trigonal Ta2ZrC3 (space group P-3m1, no. 164), biaxially strained by +3.6% in the (0001) plane; PET-OMat-S (machine-learned potential); strain energy E_s: 48.10 meV per atom; avg. in-plane stress (+ = tension): 17.47 GPa
Sr2PbHf3O9 (space group P4/mmm), +3.6% shear strain between [100] and [001]; MACE-MPA-0 (machine-learned potential); strain energy E_s: 4.486 meV per atom; tangential stress: 2.808 GPa
orthorhombic VNbO5 (space group Pnma, no. 62), biaxially strained by +1.2% in the (001) plane; GGA-PBEsol; strain energy E_s: 2.111 meV per atom; avg. in-plane stress (+ = tension): 1.868 GPa
trigonal MgGeN2 (magnesium germanium nitride) (space group P3m1, no. 156), biaxially strained by -0.5% in the (0001) plane; LDA; strain energy E_s: 0.567 meV per atom; avg. in-plane stress (+ = tension): -1.680 GPa
trigonal InAsO4 (indium(III) arsenate) (space group P3_121, no. 152), biaxially strained by +0.8% in the (0001) plane; CHGNet 0.3.0+D3(BJ) (machine-learned potential); strain energy E_s: 0.563 meV per atom; avg. in-plane stress (+ = tension): 0.684 GPa
spinel magnesium chromite, uniaxial strain ε = -0.8% along [111]; PET-OMat-S (machine-learned potential) (remark: not the ground state); strain energy E_s: 0.524 meV per atom; σ_uniaxial (tensile > 0): -1.960 GPa
B20 SnRh, uniaxial strain ε = +0.5% along [110]; LDA; strain energy E_s: 0.204 meV per atom; σ_uniaxial (tensile > 0): 0.855 GPa
tetragonal Ni9PtFe2 (space group P4/mmm, no. 123), uniaxial strain ε = -1% along [100]; PET-OMat-S (machine-learned potential); strain energy E_s: 0.526 meV per atom; σ_uniaxial (tensile > 0): -1.468 GPa
spinel zinc thiochromite, biaxially strained by -1.6% in the (001) plane; CHGNet 0.3.0 (machine-learned potential); strain energy E_s: 3.508 meV per atom; avg. in-plane stress (+ = tension): -1.839 GPa
MgZn2O3 (space group P3m1), +0.75% biaxial strain in the (10-10) plane; PET-OMat-S (machine-learned potential); strain energy E_s: 0.780 meV per atom; avg. in-plane stress (+ = tension): 1.362 GPa
cubic PbZrBa2O6 (space group Fm-3m, no. 225), +1.5% biaxial (111) strain at constant perpendicular cell length; GGA-PBEsol; strain energy E_s: 6.207 meV per atom; avg. in-plane stress (+ = tension): 4.619 GPa
monoclinic AlGaInN3 (space group Cc, no. 9), biaxially strained by +2.4% in the (100) plane; PET-OMAD-S (machine-learned potential); strain energy E_s: 13.59 meV per atom; avg. in-plane stress (+ = tension): 7.338 GPa
ZrSnS3Se (space group P3m1), +1.5% biaxial strain in the (0001) plane, other dimensions held; PET-MAD-S 1.6+D3(BJ) (machine-learned potential); strain energy E_s: 5.123 meV per atom; avg. in-plane stress (+ = tension): 2.251 GPa
monoclinic ordered Ta0.5Nb0.5Si2 (space group P2, no. 3), applied [001]–[100] shear of +3.38%; MACE-MPA-0 (machine-learned potential); strain energy E_s: 7.189 meV per atom; tangential stress: 4.624 GPa
rhombohedral LaSb5O12 (space group R-3m, no. 166), +2.4% biaxial (0001) strain at constant perpendicular cell length; revPBE; strain energy E_s: 10.51 meV per atom; avg. in-plane stress (+ = tension): 4.327 GPa
rhombohedral ordered In0.75Ga0.25P (space group R3m, no. 160), biaxially strained by -0.8% in the (0001) plane; GFN1-xTB (tight binding); strain energy E_s: 1.283 meV per atom; avg. in-plane stress (+ = tension): -1.020 GPa
PtSnS3Se, two-dimensional structure, +6% uniaxial strain along the shortest lattice vector; MACE-MPA-0+D3(BJ) (machine-learned potential); strain energy E_s: 28.77 meV per atom; uniaxial stress (tension positive): 4.001 N/m
trigonal LaYO3 (lanthanum yttrium oxide) (space group P3m1, no. 156), uniaxial strain ε = -1.2% along [1-100]; LDA; strain energy E_s: 0.500 meV per atom; σ_uniaxial (tensile > 0): -0.952 GPa
SiO2 (space group P6222), -2% uniaxial strain along [11-20]; GGA-PBE; strain energy E_s: 2.282 meV per atom; σ_uniaxial (tensile > 0): -2.443 GPa
ScCuS2 (space group P3m1), -0.8% uniaxial strain along [0001]; RPBE; strain energy E_s: 0.456 meV per atom; σ_uniaxial (tensile > 0): -0.871 GPa
beta-diantimony trioxide, +1% biaxial (010) strain at constant perpendicular cell length; MACE-MPA-0 (machine-learned potential); strain energy E_s: 0.620 meV per atom; avg. in-plane stress (+ = tension): 0.513 GPa
hexagonal YMg4Ca (space group P-6m2, no. 187), biaxially strained by -1.6% in the (0001) plane; r²SCAN (remark: doubtful: it includes the strain energy of another functional's geometry); strain energy E_s: 7.090 meV per atom
ZnTe (zinc telluride), biaxially strained by -1% in the (001) plane; r²SCAN+D3(BJ); strain energy E_s: 1.502 meV per atom; avg. in-plane stress (+ = tension): -0.730 GPa
BiSbI6, two-dimensional structure, uniaxially strained by +2% along a shortest lattice vector, transverse dimensions unchanged; LDA; strain energy E_s: 1.173 meV per atom; uniaxial stress (tension positive): 0.307 N/m
TaZrSi2 (space group R-3m), -1% biaxial strain in the (0001) plane; WC (remark: doubtful: it includes the strain energy of another functional's geometry); strain energy E_s: 1.544 meV per atom
GaSe (gallium(II) selenide), two-dimensional structure, +0.8% uniaxial strain along the shortest lattice vector; PET-MAD-S 1.6+D3(BJ) (machine-learned potential); strain energy E_s: 0.453 meV per atom; uniaxial stress (tension positive): 0.586 N/m
Sn2GeSiO8 (space group P2/m), -1% biaxial strain in the (001) plane; rigid-ion Morse (force field); strain energy E_s: 2.658 meV per atom; avg. in-plane stress (+ = tension): -4.148 GPa
Ni3Ag3Sn2 (space group Pmm2), -0.8% uniaxial strain along [001]; MACE-MPA-0 (machine-learned potential); strain energy E_s: 0.127 meV per atom; σ_uniaxial (tensile > 0): -0.315 GPa
cubic barium titanium oxide (space group Pm-3m, no. 221), +2.4% biaxial (001) strain at constant perpendicular cell length; GGA-PBE; strain energy E_s: 16.51 meV per atom; avg. in-plane stress (+ = tension): 7.960 GPa
orthorhombic W2MoO9 (space group Cmmm, no. 65), uniaxial strain ε = +3% along [001]; r²SCAN+rVV10; strain energy E_s: 22.30 meV per atom; σ_uniaxial (tensile > 0): 15.31 GPa
RbKSn2O3 (space group R-3m), -1% biaxial strain in the (0001) plane; SevenNet-0+D3(BJ) (machine-learned potential); strain energy E_s: 1.320 meV per atom; avg. in-plane stress (+ = tension): -1.007 GPa
Si5CGe4 (space group Imm2), +1% biaxial strain in the (001) plane; GFN1-xTB (tight binding); strain energy E_s: 1.658 meV per atom; avg. in-plane stress (+ = tension): 1.298 GPa